We ran MACE-MPA-0 (machine-learned potential) on CsCl-type DyCd(110) (13.1 Å thick) and found that its surface energy per unit area is 0.81 J m⁻².
When a neutral missing rubidium atom (v_{Rb}) in layered perovskite Rb2NiF4 (28 atoms/cell) is calculated with DFT (PBEsol) (remark: doubtful), the total magnetization of the cell is 0.057 Bohr magnetons and the maximum spin magnetic moment on a single atom is 1.673 Bohr magnetons.
We ran DFT (PBEsol) on GaAl2AsSb2 (Cm) (remark: without LO-TO splitting) and found that its highest Γ-point phonon frequency is 340 cm-1.
We ran r2SCAN meta-GGA on tungsten incorporated on the vanadium sublattice (W_{V}) in scheelite-type yttrium orthovanadate (1 in every 4 substituted) and found that its total magnetization of the cell is 1 Bohr magnetons and its maximum spin magnetic moment on a single atom is 0.372 Bohr magnetons.
When nickel incorporated on the gallium sublattice (Ni_{Ga}) (site 2 of 6) in Ga3AlP3Sb (P3m1) (1 in every 18 substituted) is calculated with HSEsol (remark: doubtful), the total magnetization of the cell is 1.001 Bohr magnetons.
When a (101) thin film of Fe2Co2Pd (~11 Å thick, indexed on the ordered crystal's axes, outermost Co replaced by Pt) is calculated with DFT (PBEsol) (remark: doubtful: the cells may differ in a second way, such as a distortion that only some of them made, so their differences needn't come from the stated change), the work function is 4.90 eV.
When In2GaPSb2 (P3m1) is calculated with DFT (PBEsol), the cell volume per atom is 29.4 Å^3/atom.
When Y substituting for La (site 2 of 2) in La6P5S (C2/m) (1 in 18) is calculated with r2SCAN meta-GGA, the a-axis length is 7.374 Å, the lattice constant b is 12.77 Å, the unit-cell parameter c is 7.374 Å, the avg. dopant–NN distance (6 neighbors) is 2.937 Å and the volume change per atom is -0.983 %.
When a (010) film of Tl4InI5 (about 10 Å thick, with Au for the outermost In) is calculated with HISS, the conduction band minimum below the vacuum level is 3.41 eV.
When VCr7(100) (I4/mmm) (10.0 Å thick) is calculated with r2SCAN meta-GGA, the average nearest-neighbour interatomic distance is 2.401 Å, the film thickness (nucleus to nucleus) is 8.119 Å and the separation of the closest pair of atoms is 2.357 Å.
We ran r2SCAN meta-GGA on MnZn2N3(100) (Cmc21) (14.1 Å thick) (remark: not the ground state) and found that its IP is 4.56 eV.
When neutral antisite magnesium on the tin sublattice (Mg_{Sn}) in Mg7InSn2 (I4/mmm) (30 atoms/cell) is calculated with r2SCAN meta-GGA, the density of states within about 0.4 eV of the Fermi energy is 0.276 states/eV per atom.
We ran r2SCAN meta-GGA on a neutral missing nickel atom (v_{Ni}) (site 1 of 2) in PtNi6Ge (P-6m2) (24 atoms/cell) and found that its average displacement of first-nearest-neighbor atoms away from the defect site is -0.024 Å and its maximum host-atom displacement Δr_max is 0.047 Å.
When VW2B2 (P4/mbm) is calculated with HSE06 hybrid DFT, the density of states within about 0.4 eV of the Fermi energy is 0.323 states/eV per atom.
When ordered K0.4Li0.6I (C2/m) is calculated with r2SCAN meta-GGA, the a-axis length is 15.55 Å, the lattice constant b is 4.571 Å and the unit-cell parameter c is 11.08 Å.
In the lab, Mg3V2O8 (Cmce) shows an optical gap of 3.85 eV (fundamental absorption boundary, optical absorption). When Mg3V2O8 (magnesium orthovanadate) (Cmce) is calculated with HSE12, the computed largest gap near EF is 5.482 eV and the computed energy of the lowest unoccupied state relative to the highest occupied state is 5.482 eV.
We ran DFT (PBEsol) on Zn5CdS2SeTe3 (Cm) and found that its cell volume per atom is 24.9 Å^3/atom.
When Hf5Co4Pd(101) (P4/mmm) (9.2 Å thick) is calculated with PBEsol+SOC, the magnetization M is 0.17 μB per atom.
We ran r2SCAN meta-GGA on a (101) thin film of CdO (cadmium oxide) (ca. 10 Å thick) and found that its conduction band minimum below the vacuum level is 4.74 eV.
When AgBO2 (silver metaborate) (C2/m) is calculated with r2SCAN meta-GGA, the a-axis length is 10.09 Å, the lattice constant b is 4.033 Å and the unit-cell parameter c is 5.127 Å.
When a neutral lithium interstitial (Li_{i}) in Sc2InGaN4 (Pmmm) (relative to the pure elements, supercell of 32 atoms) is calculated with r2SCAN meta-GGA, the ΔEf is 1.97 eV.
We ran DFT (PBEsol) on the (010) surface of Y2IrNi (Amm2) (11.6 Å film) and found that its surface energy per unit area is 1.53 J m⁻².
We ran r2SCAN+rVV10 on iridium incorporated on the ruthenium sublattice (Ir_{Ru}) in CaRuBN (P4/nmm) (12.5% Ir-doped) and found that its density of states within about 0.4 eV of the Fermi energy is 0.453 states/eV per atom.
When zinc incorporated on the palladium sublattice (Zn_{Pd}) (15-fold site) in V3Pd4 (Cmmm) (1 in every 16 substituted) is calculated with DFT (PBEsol), the density of states within about 0.4 eV of the Fermi energy is 0.815 states/eV per atom.